## NH₂/NH-terminated amorphous Si₃N₄ (4.3 NH₂/nm², 4.3 NH/nm²), reaction MoCl5 → MoCl5* (in which the surface's Si-N bond parts), 1.16 nm² surface unit cell
HSE06-D3(BJ)//r2SCAN+rVV10 results
remark: r2SCAN+rVV10 missed its lab check on barriers; includes a surface proton's move; its edge-sharing tetrahedra may be unusually reactive; one patch of a glass that a learned potential made; the slab has a lower form
ΔE‡ (from the adsorbed state): 1.63 eV

## SiO₂(0001) (α-quartz) with a surface hydroxyl density of 9.7 nm⁻² in the form of geminal silanols, etch step (*O)2Si(OH)2 + H2O(g) → (*O)Si(OH)3 + *OH (H2O breaking the Si-O back bond), surface unit cell of 1.44 nm²
RPBE//r2SCAN+rVV10 results
remark: r2SCAN+rVV10 missed its lab check on barriers
ΔE‡ relative to the adsorbed state: 2.07 eV
energy of the TS referenced to the separated reactants: 1.85 eV
reverse barrier: 1.20 eV

## 2×1 reconstruction of Si(100) with one OH and one H coadsorbed on each dimer and OH at the same end of every dimer in a row, reaction Mo(CO)6 → Mo(CO)5* + CO, 1.18 nm² surface unit cell
optB88-vdW//r2SCAN+rVV10 results
remark: r2SCAN+rVV10 missed its lab check on barriers
ΔE‡ (from the adsorbed state): 1.29 eV
transition-state energy referenced to the reactants at infinite separation: 0.68 eV

## clean Si(001)-2×1, reaction SiH2Cl2(g) → SiHCl2* + H* (dissociative adsorption; SiHCl2 goes to the Ge atom and H to the Si atom) at the two atoms of one dimer (bare Si and bare Ge), 2.36 nm² cell
HSE06-D3(BJ)//r2SCAN+rVV10 results
remark: r2SCAN+rVV10 missed its lab check on barriers
transition-state energy relative to the adsorbed state: 0.42 eV
apparent barrier referenced to separated reactants: -0.23 eV
reverse barrier: 1.94 eV
overall energy barrier (largest rise from any state to a later one): 0.42 eV